At the ωB97X-D3(BJ) level, the reaction of RuF5 with H2O2 to form Ru(OOH)F4 and HF in the gas phase shows an entropy of reaction at 298 K and 1 bar of -7.7 J/(mol K) and a ΔZPE_rxn of -6.6 kJ mol⁻¹.
According to r2SCAN meta-GGA, interstitial C in Si2N2O (Cmc21) (in the lowest form on its migration path) (remark: a rival form or path lies close; not checked against measurements) has a defect relaxation volume for q = 0 of 7.5 Å^3.
According to RPBE on r²SCAN geometries, Sn interstitial in a-Ti<sub>35</sub>Al<sub>15</sub>N<sub>50</sub> (starting positions at the largest voids, after relaxation, mean over sites) (remark: not checked against measurements; a learned potential made the glass) has an incorporation energy with respect to bulk Sn of 1.88 eV.
According to RPBE on r²SCAN+rVV10 geometries, a short-circuited Ir(111)/Hf<sub>0.5</sub>Zr<sub>0.5</sub>O<sub>2</sub>(111)/Ir(111) capacitor with the film in the ferroelectric Pca2_1 phase (6 cation planes thick, ordered alloy, fcc Ir strained to fit the film, abrupt single-domain model, polarization counted from cubic fluorite, with 1/2 O removed and 1/2 F added for each outermost cation at its top interface, at the top electrode) (remark: the same calculation in r2SCAN+rVV10 missed its lab check; includes any change in the interface's bonding) has an electron barrier with polarization pointing away from the electrode minus that with it pointing toward the electrode of -0.23 eV.
According to HSE06 hybrid DFT, a vacancy on the Ga site near the interface of SiO<sub>2</sub> on both polar surfaces of GaN (3.3-Å depth in GaN relative to interface 1, (0001) (Ga-polar) GaN face adjoining SiO<sub>2</sub>, bonded to 4 N atoms) (remark: one site in one model) has a total spin magnetisation in charge state -3 of 0.00 μB and a shortest N···N separation across the vacancy, charge state -3 of 3.45 angstrom.
At the harmonic transition-state theory on optB88-vdW//rev-vdW-DF2 level, the reaction Ni(CH2CHCH2)2* → Ni(CH2CHCH2)* + CH2CHCH2* on Al/Ni-terminated NiAl(110) precovered with 22.4 Ni per nm² (0.94 nm² cell) (remark: the same calculation in rev-vdW-DF2 missed its lab check on clean surfaces' barriers; the barrier may be too high, as the path starts above the reactants' lowest state; the saddle has no imaginary mode on a rigid slab; the surface itself rearranges; the layer rearranges into a higher form than its reference, and a lower one may exist; the saddle is mainly another motion than the bond's breaking; may be too fast, as any rise to the separated fragments isn't counted) shows a base-10 logarithm of the reactive sticking coefficient at 300 °C of 0.0.
At the r²SCAN on HSE06 geometries level, the V<sub>O</sub>-Al<sub>Y</sub> complex in cubic yttria (charge +1, spin 1/2, on the Y site with 6 O at a mean 2.28 Å, about C1 symmetry, nucleus: Y with 5 O at 2.21 to 2.37 Å, with the most spin) shows a Voronoi spin population of the atom of 0.234 electrons.
At the harmonic transition-state theory on rev-vdW-DF2 level, H atom transfer from adsorbed CH<sub>3</sub>CH<sub>2</sub>CH<sub>2</sub>CH to the Al-terminated Ni<sub>2</sub>Al<sub>3</sub>(10-11) surface, leaving CH<sub>3</sub>CH<sub>2</sub>CH<sub>2</sub>C* (remark: this method missed its lab check on barriers) shows a log10 k<sub>f</sub>(200 °C) in s⁻¹ of 0.3, a log10 k<sub>f</sub>(300 °C) in s⁻¹ of 2.5, a log10 k<sub>f</sub>(400 °C) in s⁻¹ of 4.1 and a log10 of the reverse rate constant in s⁻¹ at 300 °C, per site at unit coverages of -2.2.
At the r²SCAN ΔSCF on r²SCAN+rVV10 geometries level, a Si atom (bonded to 4 Br) of intact adsorbed SiBr4 on clean Rh(111) (coverage 1.01 × 10¹⁴ cm⁻²) (remark: not checked against measurements; at best metastable, as a reacted form is lower) shows a Si 2p3/2 BE shift from Si with 4 bonded Br neighbors in SiBr<sub>4</sub> vapor (WF of the adsorbate-free surface added) of -2.34 eV, a Si 2p3/2 binding-energy shift excluding final-state relaxation, with the pre-adsorption surface work function added (reference: Si bonded to 4 Br in gas-phase SiBr<sub>4</sub>) of 0.99 eV and a final-state (FS) term of the Si 2p3/2 CLS (ref. Si bound to 4 Br in SiBr<sub>4</sub> gas, adsorbate-free surface WF added) of -3.33 eV.
According to HSE06 hybrid DFT, the F<sub>O</sub>-Al<sub>Hf</sub> complex in ordered Hf<sub>0.5</sub>Zr<sub>0.5</sub>O<sub>2</sub> (Pc, #7) (polar orthorhombic phase, Hf and Zr in alternate (001) planes, charge +1, spin 1/2, on the O site with 2 Hf and 1 Zr at a mean 2.11 Å, about C1 symmetry, nucleus: Zr with 7 O at 2.02 to 2.43 Å, 2.43 Å from the atom with the most spin) (remark: a lower, rearranged state exists) has a ⁹¹Zr quadrupole coupling constant C<sub>Q</sub> of -51.8 MHz, a nuclear quadrupole coupling asymmetry η of 0.22, a Voronoi spin population of the atom of -0.008 electrons, an atomic s spin population ρ<sub>s</sub> (PAW sphere) of -0.001 electrons, a local p-channel spin population (PAW-sphere projection) of -0.001 electrons and a N<sub>d</sub>↑ − N<sub>d</sub>↓ in the atom's PAW sphere of -0.005 electrons.
According to harmonic transition-state theory on r²SCAN+rVV10//rev-vdW-DF2, iodine loss from adsorbed CH<sub>3</sub>I (CH<sub>3</sub>I* → CH<sub>3</sub>* + I*) on the Si/Ti-terminated C54-TiSi<sub>2</sub>(131) slab with bulk axes a < b < c (remark: the same calculation in rev-vdW-DF2 missed its lab check on barriers) has a log10 k<sub>f</sub>(200 °C) in s⁻¹ of 7.9, a log10 k<sub>f</sub>(300 °C) in s⁻¹ of 8.7, a log10 k<sub>f</sub>(400 °C) in s⁻¹ of 9.2, a log10 of the reverse rate constant in s⁻¹ at 300 °C, per site at unit coverages of -5.1 and a base-10 logarithm of the reactive sticking coefficient at 300 °C of 0.0.
According to DFT (PBEsol), the band of the bend of CH bonded to two C and Ru (mixed with the C-C stretch of CH bonded to two C and Ru; the highest in wavenumber of 4 such; 2 modes per cell) at the reacting site after the step N-H* + RuCp2 → N-Ru(C5H5)* + CpH on β-Si<sub>3</sub>N<sub>4</sub>(0001) with 6.0 NH<sub>2</sub>/nm² and 6.0 NH/nm² (computational cell 1.5 nm² in area) (remark: such values missed their lab check in r2SCAN+rVV10; the product may have lower forms) has a mean harmonic wavenumber weighted by IR intensity of 1384 1/cm.
According to RPBE ΔSCF on r²SCAN+rVV10 geometries, a surface Co atom (bonded to 9 Co, and to 2 C of the adsorbate; 0.2 Å above the adsorbate-free surface's top heavy atom; one of 2 alike) beside intact adsorbed RuCp2 on clean Co(0001) (coverage 1.19 × 10¹⁴ cm⁻²) (remark: its lab check passed, but had no case like this; partly dissociated, with a bond stretched by over 18%; at best metastable, as a reacted form is lower; about the mean of a spin-split line) has a cobalt 2p3/2 core-electron binding energy shift (ΔCEBE) from the same level in the substrate of -0.14 eV.
At the rev-vdW-DF2 level, the band of the Si-O stretch of OH bonded to Si (mixed with the bend of OH bonded to Si; motion of the slab's own bonds; the lower in wavenumber of 2 such; 2 modes per cell) at the reacting site after the step O-H* + HfCp2Me2 → O-Hf(C5H5)2Me* + CH4 on α-cristobalite SiO2(101) with 4.9 single silanols per nm² (1.6 nm² cell) (remark: such values missed their lab check in r2SCAN+rVV10; the product may have lower forms) shows a mean harmonic wavenumber weighted by IR intensity of 874 1/cm.
According to r²SCAN+rVV10, the reaction SiH2Cl2 → SiH2Cl* + Cl* (dissociative adsorption) on bare wurtzite ZnO(10-10) (simulation box cross-sectional area: 1.34 nm2) (remark: this method missed its lab check on barriers; no saddle was found; the barrier from the intact adsorbed state is unknown; the path is probably at a poor site) has an activation energy measured from the first image of the path of 0.00 eV.
At the PBEsol on HSE06 geometries level, the point defect Sr<sub>Zr</sub> in m-zirconium dioxide (charge -1, spin 1/2, about C1 symmetry, nucleus: O with 2 Zr at 2.04 to 2.11 Å, 1 O at 2.09 Å and 1 Sr at 2.38 Å, with the most spin) (remark: this charge is never the stable one) shows a ¹⁷O Fermi contact term of -36.1 MHz, a ¹⁷O dipolar hyperfine coupling T (A∥ = a<sub>iso</sub> + 2T) of -75.6 MHz, a ¹⁷O quadrupolar coupling constant C<sub>Q</sub> of -7.26 MHz and a Voronoi spin population of the atom of 0.482 electrons.
According to ωB97M-V/SMD//B3LYP-D4, the aqueous cleavage of the Si-Si bond of Si(OH)3-SiH2PH2 (a cluster model of phosphorus-doped silicon) by water (associative pathway in pure water, 3 extra explicit H2O) (remark: this method missed its lab check) has an electronic energy of the post-reaction complex with respect to the separated reactants of -143.5 kJ mol⁻¹.
According to DD-PBE0 on HSE06 geometries, the F<sub>N</sub>-As<sub>N</sub> complex in wurtzite gallium nitride (P6<sub>3</sub>mc, #186) (charge +1, spin 1/2, about C1 symmetry, nucleus: Ga with 4 N at 1.94 to 1.96 Å, 3.15 Å from the atom with the most spin) (remark: this charge is never the stable one) has a C<sub>Q</sub>(⁶⁹Ga) of 5.45 MHz and a Voronoi spin population of the atom of 0.007 electrons.
At the PBEsol on HSE06 geometries level, the C<sub>O</sub>-C<sub>O</sub> complex in hafnia (Pca2<sub>1</sub>, #29) (charge +1, spin 1/2, on the O site with 4 Hf at a mean 2.18 Å and the O site with 4 Hf at a mean 2.18 Å, about C1 symmetry, nucleus: C with 1 C at 1.31 Å and 4 Hf at 2.23 to 2.58 Å, part of the defect and with the most spin) (remark: the electron may be partly the host's own) shows a ¹³C Fermi contact term a of 4.12 MHz, a dipolar ¹³C hyperfine coupling constant T (A∥ = a<sub>iso</sub> + 2T) of 24.5 MHz and a Voronoi spin population of the atom of 0.273 electrons.
According to HSE06 hybrid DFT, the point defect Pd<sub>i</sub> in zinc-blende cadmium sulphide (F-43m, #216) (using elemental reference phases for the atomic chemical potentials) (remark: a lower state may be missing; a hybrid suits this metal reservoir poorly; not checked against measurements) has a formation energy with the Fermi level at midgap of 1.04 eV, a most stable charge state with the Fermi level at midgap of 0.00 e, a charge-state +2 formation energy (E<sub>F</sub> at the VB maximum) of 0.07 eV, a charge-state +1 formation energy (E<sub>F</sub> at the VB maximum) of 0.10 eV and a charge-state 0 formation energy (E<sub>F</sub> at the VB maximum) of 1.04 eV.
At the rev-vdW-DF2 with HSE06 band edges level, the point defect Re<sub>Al</sub> in YAG (YAG) (Wyckoff 16a site with 6 O neighbours, mean distance 1.92 Å, chemical potentials set to the elemental phases) (remark: not checked against measurements) shows a formation energy with the Fermi level at midgap of 5.79 eV and a most stable charge state with the Fermi level at midgap of 1 e.
According to BEEF-vdW on rev-vdW-DF2 geometries, an ordered monolayer of the phosphonic acid C10H6F17O3P (R-PO(OH)2 → RPO3* + H2, R = 1H,1H,2H,2H-perfluorodecyl) on clean Al(111) (3.63 molecules/nm², 1 per cell) (remark: this kind of calculation missed its lab check; such changes were mostly too negative; a thicker slab binds a little more weakly) has an overlayer-induced change in work function ΔW of 1.08 eV.
According to RPBE//r²SCAN+rVV10, the etch step (*Ge)2(*GeH)Ge• + CH3F(g) → (*Ge)2(*GeH)GeF + CH3(g) (the dangling bond taking F from CH3F) on Ge(100)(2×1) with two H atoms per dimer (one on each Ge) (simulation box with 1.28 nm² in-plane area) (remark: not checked against measurements) has an adsorption energy E<sub>ads</sub> before reaction (negative = exothermic) of 0.14 eV, a reaction energy ΔE<sub>r</sub> (free reactants → free products) of 0.17 eV, a reaction energy from separated reactants to adsorbed products of 0.39 eV and an energy required to desorb the volatile reaction product of -0.21 eV.
At the optB88-vdW//rev-vdW-DF2 level, the decomposition of chemisorbed or physisorbed HfF<sub>4</sub> to surface-bound HfF<sub>3</sub> and F on Hf/N-terminated HfN(100) (remark: this method puts whole depositions too far uphill) shows an energy change of the surface reaction, each species adsorbed on its own of 0.33 eV.
At the HISS level, an O interstitial near the Al<sub>2</sub>O<sub>3</sub>/GaN(0001) interface (0.2 Å into the amorphous Al2O3 from interface 2, the N face, (000-1), of GaN against Al2O3, bonded to 3 Al at charge 0, bonded to 4 Al at charge -2) (remark: one site in one model; the defect moves or rebonds away from this site; its depth differs with its charge; the same calculation in HSE06 missed its lab check) shows a 0/-2 trap level above the GaN valence band edge of 2.46 eV.
At the LAK on r²SCAN geometries level, MgZnO<sub>2</sub> (Pmc21) with 12.5% of the Zn sites occupied by W (2.6×10²¹ cm⁻³) (chemically ordered alloy, supercell of neutral dopants, lattice constants from undoped r2SCAN, m dopant site, SOC not included) (remark: not checked against measurements; the host is distorted throughout the cell; another form is close in energy, and other methods may prefer it) shows a magnetic moment per impurity atom of 2 μB, a local spin moment m_W of 1.50 μB and a magnetization on the sites adjacent to W of 0.12 μB.
According to DFT (PBEsol), the band of the in-plane vibration of H bonded to three Ru (the higher in wavenumber of 2 such; one mode per cell) at the reacting site after the step Pt(MeCp)Me3 → C9H15Pt* + H* (Pt(MeCp)Me3 dissociates at a C-H bond of the ring's methyl) on Ru(0001) with 0.25 ML of O in hcp hollows, (2×2) (computational cell 1.0 nm² in area) (remark: not checked against measurements; the product may have lower forms) has an IR intensity per cell with the field normal to the surface of 0.8 km/mol.
According to LAK on r²SCAN geometries, an In atom (bonded to 5 O; to 6 O without the defect; 3.95 Å from the defect) at interstitial H (charge +1; as a hydroxyl; nearest metals Ga at 2.2 Å, Ga at 2.4 Å, Ga at 2.7 Å, Ga at 2.7 Å and Ga at 2.8 Å) in amorphous oxide of In and Ga in the atomic ratio 1:2 (remark: such values missed their lab check, which had only other elements; a learned potential made the glass; includes a lasting rearrangement of the glass) has a QCC C_Q for In-115 of 279 MHz.
At the ωB97M-V//ωB97X-D3(BJ) level, the product complex of the gas-phase ligand exchange Zr(N(CH3)2)4 + AlCl3 → Zr(N(CH3)2)3Cl + Al(N(CH3)2)Cl2 (in the singlet electronic state) (remark: not checked against measurements) shows a H − H(separated reactants) at 298 K of -277.2 kJ mol⁻¹.
At the RPBE//rev-vdW-DF2 level, the reaction Al(N(CH3)2)Br2* → AlBr2* + N(CH3)2* on Al-terminated D023-ZrAl3(110) (remark: this method puts whole depositions too far uphill) shows an energy change of the surface reaction, each species adsorbed on its own of -0.16 eV.
According to HSE06 hybrid DFT, an O dangling bond (backed by one Si) with Cl in place of the O near the interface of SiO2 on Si0.75Ge0.25(110) strained to Si (5.8 Å into the amorphous SiO2 from interface 1) (remark: one site in one model; not checked against measurements) has a passivation reaction energy (negative if exothermic) exchanging atoms with Cl<sub>2</sub> molecules and O<sub>2</sub> molecules at a Fermi level at mid-gap of Si<sub>0.75</sub>Ge<sub>0.25</sub> of -0.21 eV.
According to DD-PBE0 on HSE06 geometries, the point defect Nb<sub>Al</sub> in α-aluminum oxide (charge -1, spin 3/2, about C3 symmetry, nucleus: Al with 6 O at 1.79 to 2.01 Å, 3.24 Å from the atom with the most spin, mean of 3 alike) has a ²⁷Al C<sub>Q</sub> of -5.38 MHz and a Voronoi spin population of the atom of 0.006 electrons.